NiB4 (space group R-3m) / DFT-HSE06 / density of states within about 0.2 eV of the Fermi level: 0.102 states/eV per atom / shear modulus (Hill average): 176.7 GPa / Young's modulus (Hill average): 433.3 GPa / elastic constant C11: 432.7 GPa / elastic constant C12: 117.4 GPa / elastic constant C13: 194.2 GPa
CoFePtNi (space group P4mm) / DFT-r2SCAN / density of states within about 0.2 eV of the Fermi level: 0.544 states/eV per atom / mean Fermi velocity: 4.026 10⁵ m/s / spin polarisation near the Fermi level: -51.82 % / largest spin moment on one atom: 3.214 μB
CoAg (space group P4/mmm, No. 123) / WC / density of states within about 0.2 eV of the Fermi level: 1.195 states/eV per atom / mean Fermi velocity: 2.819 10⁵ m/s / spin polarisation near the Fermi level: -75.89 % / largest spin moment on one atom: 1.730 μB
Sn4Rh3 (space group R-3m, No. 166) / DFT-HSE06 / density of states within about 0.2 eV of the Fermi level: 0.599 states/eV per atom
SnS (space group P-6m2, No. 187) / LDA (VWN) / density of states within about 0.2 eV of the Fermi level: 0.270 states/eV per atom / mean Fermi velocity: 6.955 10⁵ m/s
MoAs2 (space group C2/m, No. 12), +3.6% (001) biaxial strain / SCAN+rVV10 / density of states within about 0.2 eV of the Fermi level: 0.445 states/eV per atom
FeMnNbSc (space group P42/mmc, No. 131), +1.5% (001) biaxial strain / LDA (VWN) / density of states within about 0.2 eV of the Fermi level: 1.100 states/eV per atom / largest spin moment on one atom: 0.000 μB
Fe2Mg2Ge2N (space group C2/m, No. 12), +1% (010) biaxial strain / DFT-PBEsol / density of states within about 0.2 eV of the Fermi level: 0.523 states/eV per atom